Computed values

Calculations on AuHg3O2 [Pmma] with PBE+D3 (remark: doubtful: it includes the strain energy of another functional's geometry) yield an E$_{f}$ of -0.1 eV/atom.

With DFT (PBE), we obtain for TlCsBrF$_{2}$ [No. 44] an E$_{f}$ of -1.9 eV/atom.

With SevenNet-0 (machine-learned potential), we obtain for AgLiF$_{2}$ [No. 166] an E$_{f}$ of -1.9 eV/atom.

Calculations on GeSb$_{2}$Se$_{2}$Te$_{2}$ [No. 119] with revPBE (remark: doubtful: it includes the strain energy of another functional's geometry) yield an E$_{f}$ of 0.0 eV/atom.

With PET-MAD-S 1.6 (machine-learned potential), we obtain for La5Sn3 [P63/mcm] an E$_{f}$ of -0.8 eV/atom.

Calculations on Zr$_{2}$LaKO$_{6}$ [No. 121] with DFT-LDA yield an E$_{f}$ of -3.6 eV/atom.

Calculations on MnBiS3 [C2/m] with MACE-MPA-0 (machine-learned potential) (remark: doubtful: it includes the strain energy of another functional's geometry) yield an E$_{f}$ of -0.3 eV/atom.

With DFT (PBEsol), we obtain for Ni$_{6}$Pt$_{3}$Fe$_{2}$Mn [No. 25] an E$_{f}$ of -0.2 eV/atom.

Calculations on defect chalcopyrite ZnGa2Se4 [I-4] with r2SCAN meta-GGA yield an E$_{f}$ of -0.8 eV/atom.

Calculations on OsSe$_{2}$ [No. 58] with SevenNet-l3i5+D3(BJ) (machine-learned potential) yield an E$_{f}$ of -0.2 eV/atom. Measurements on OsSe2 (Pa-3) find a formation enthalpy of -28.7 kcal/mol (298 K).

Calculations on SnCdCa$_{2}$F$_{8}$ [No. 99] with DFT-LDA (remark: doubtful: it includes the strain energy of another functional's geometry) yield an E$_{f}$ of -3.1 eV/atom.

Calculations on LuYO$_{3}$ [No. 167] with DFT (PBE) yield an E$_{f}$ of -3.5 eV/atom.